Simulation summary

the first transition state in the aqueous cleavage of the Si-O bond of Si(OPO(OH)2)(OSiH3)2-OSiH3 (a cluster model of SiO2) by H3PO4 (3 further explicit waters, etchant at 1 mol/L, associative path; at this point: Si-O forms and H transfer) was studied in B3LYP-D4/C-PCM, where its internuclear distance of the scissile Si–O bond to the leaving group equals 1.658 Å, its magnitude of the imaginary frequency ν‡ equals 540 cm^-1, its bond-forming Si–O distance equals 1.932 Å and its ∠(forming bond, bond to LG) equals 87 deg.

The reaction Si-N + H2O → Si-OH + H-N of one molecule with one Si-N bond in hydrogenated amorphous silicon nitride (a-SiN:H, 20 at.% H, Si44N62H26 supercell) (representative scissile bond of 1.8 Å, attacked Si center 4-fold coordinated by N, departing N 3-fold by Si, angled 113° and 140° from that bond) was studied in PBE0-D3(BJ) on r²SCAN+rVV10 geometries (remark: the same calculation in r2SCAN+rVV10 missed its lab check on reaction energies; the glass is a bond-switching model; the attacked bond doesn't fully break; includes a lasting rearrangement of the glass), where its ΔE_rxn (vs. free molecule + empty glass, negative = favourable) equals 1.24 eV.

a zero-bias junction of w-AlN(0001) with Si-terminated CoSi2(001) on both sides (8-cation-layer film, CaF2-type CoSi2 strained to the film lattice, abrupt monodomain model) was studied in r²SCAN+rVV10 (remark: not checked against measurements; an electrode reconstructed), where its normal component of the zero-field polarization for the geometry of the film's central layers, measured from the centrosymmetric layered hexagonal structure equals 138.3 μC cm⁻², its electric displacement at the centre of the film equals 141.1 μC cm⁻² and its mid-film strain along the film normal, referenced to bulk with identical in-plane lattice constants equals 0.3 %.

Within HSE06 on r²SCAN geometries, the intrinsic stacking fault (ISF) on (111) in InAs (space group F-43m) (normal strain of −3% across the plane (negative = compressive), σ_⊥ held at the resulting value and its work included, one per 48 Å in a periodic cell) (remark: not checked against measurements; the cell has little or no gap) is found to have a computed energy gap E_g of the pristine crystal (no fault) of 0.388 eV.

An isolated 0.61 nm thick (110) slab of NiAl (space group Pm-3m) (thickness: 3 atomic layers, top-side adsorbate: ordered H at 8.6 atoms/nm², temperature: 300 K, transport direction: [001]) was studied in r2SCAN meta-GGA (remark: not checked against measurements), where its ballistic conductance per unit width at E − E_F = -0.2 eV equals 8.57 G₀/nm, its ballistic conductance per unit width at E − E_F = -0.1 eV equals 7.66 G₀/nm, its ballistic conductance per unit width at E − E_F = +0.1 eV equals 6.72 G₀/nm and its ballistic conductance per unit width at E − E_F = +0.2 eV equals 6.46 G₀/nm.

Within r²SCAN + SOC + Boltzmann transport with a constant mean free path, half-Heusler NiZnSb (r2SCAN-relaxed structure) (remark: the same calculation in r2SCAN missed its lab check) is found to have an ordinary low-field Hall coefficient R_H at 295 K (negative for electrons) of 1.95 ×10⁻¹⁰ m³/C.

the Rb + Tl system (two neutral atoms in free space) (lowest state found, referenced to the free atoms) was studied in scalar-relativistic Hartree-Fock (remark: not checked against measurements; lacks spin-orbit coupling, which matters here), where its pair interaction energy at an interatomic distance of 3 Å equals 0.445 eV.

Within HSE06 (partly with r²SCAN force constants) + T-matrix and Boltzmann transport, a lithium dopant on an aluminum site in zinc-blende AlAs (space group F-43m) (charge state -2, free-carrier scattering neglected) (remark: the same calculation in r2SCAN missed its lab check on dopants that give free carriers; the defect's scattering is probably a little low; the change in the bonds probably reaches beyond the atoms calculated) is found to have a concentration of defects at which the phonon thermal conductivity at 300 K falls by 10% of 3.9e+18 cm⁻³ and a concentration of defects at which the phonon thermal conductivity at 300 K falls by 50% of 5.3e+19 cm⁻³.

Within r2SCAN meta-GGA, an O atom (bonded to 3 In; to 4 In without the defect; 2.74 Å from the defect) at an O vacancy holding two H (charge 0; as two H on metals; the missing O was bonded to 2 In and 2 Zn; nearest metals Zn at 1.9 Å, Zn at 2.3 Å, In at 2.4 Å, In at 2.6 Å and Zn at 2.7 Å) in a-InZnO (In:Zn = 1:3) (remark: such values missed their lab check; a learned potential made the glass; includes a lasting rearrangement of the glass) is found to have a ¹⁷O quadrupole coupling constant (C_Q) of -4.23 MHz and an asymmetry η_Q of the quadrupole coupling tensor of 0.69.

A surface N atom (bonded to 3 Si; 3.7 Å below the adsorbate-free surface's top heavy atom) beside intact adsorbed ZrCp(NMe2)3 on amorphous Si3N4 with 4.3 NH2 and 4.3 NH per nm² (coverage 0.86 per nm²) was studied in r²SCAN ΔSCF on r²SCAN+rVV10 geometries (remark: its lab check passed, but had no case like this; one small patch, and a learned potential made the glass; the surface is metastable, as it has a lower form; partly dissociated, with a bond stretched by over 18%; a bond of the surface opens), where its N 1s XPS peak position on a binding-energy scale zeroed at the adsorbate-free surface's vacuum level and calibrated with one measured line equals 401.24 eV, its N 1s core-level shift with respect to the substrate line equals 0.22 eV, its initial-state part of BE(N 1s) − BE(substrate N 1s) equals 0.47 eV and its N 1s final-state shift vs. the substrate line equals -0.25 eV.

Within r2SCAN meta-GGA, an In atom (with a share of the trapped electrons; neighbours O at 2.09, 2.24, 2.30, 2.35 and 2.61 Å; nearest metal In at 2.83 Å; 2.66 Å from the defect) at interstitial H (charge -1; as a hydroxyl; nearest metals In at 2.4 Å, In at 2.7 Å, In at 2.7 Å, In at 2.7 Å and In at 2.8 Å) in a-InZnO (In:Zn = 5:1) (remark: such values missed their lab check, which had only other elements; a learned potential made the glass; it may ionize in a larger cell; metals trap two of the electrons, and in HSE06 such forms are almost never as stable as charge +1) is found to have a ¹¹⁵In quadrupolar coupling constant C_Q of -314 MHz and an asymmetry η_Q of the quadrupole coupling tensor of 0.62.

Within RPBE//rev-vdW-DF2, the surface reaction CH3C(CH2)CH3* + O* ⟶ CH3C(CH2)CH2* + OH* on the Mo(321) slab (remark: not checked against measurements) is found to have a reaction energy for separately adsorbed reactants and products of -0.10 eV.

gaseous CoClBr (name: bromochlorocobalt) was studied in ωB97M-V//ωB97X-D3(BJ), where its ground-state spin multiplicity (2S + 1) equals 4.

gaseous Fe(CO)(NO) (name: carbonyl(nitrosyl)iron) was studied in r²SCAN-D4//ωB97X-D3(BJ) (remark: not checked against measurements; a ground state's spin is unsure), where its adiabatic ionization energy equals 7.57 eV.

Within CCSD(T)//ωB97X-D3(BJ), gas-phase NH2⁺ formation via e⁻ + Rh(NH2)2 → Rh(NH2) + NH2⁺ + 2e⁻ (remark: not checked against measurements) is found to have a minimum energy thermochemically required for the reaction at 0 K of 14.13 eV.

LuNi4B (space group P6/mmm) (r2SCAN-relaxed structure) was studied in PBEsol + Boltzmann transport with a constant mean free path (remark: the same calculation in r2SCAN missed its lab check; a component's sign depends on the scattering that is assumed; so anisotropic that a polycrystal's value can lie far from the mean), where its ordinary R_H at 295 K (H ∥ a, low-field limit, negative if electron-like) equals -0.296 ×10⁻¹⁰ m³/C, its ordinary weak-field Hall coefficient at 295 K with the field along the c axis (negative for electron-like carriers) equals 1.87 ×10⁻¹⁰ m³/C and its ordinary Hall effect (OHE) coefficient averaged over orientations at 295 K (weak field, negative for electrons) equals 0.427 ×10⁻¹⁰ m³/C.